First-principles data

monoclinic ZrO2 (P21/c), Nb on Zr's site next to Y on Zr's site, charge +1, spin 1/2, about C1 symmetry, nucleus: Y with 7 O at 2.18 to 2.36 Å, part of the defect, 2.36 Å from the atom with the most spin by r²SCAN on HSE06 geometries => N↑ − N↓ in the atom's Voronoi cell -0.005 electrons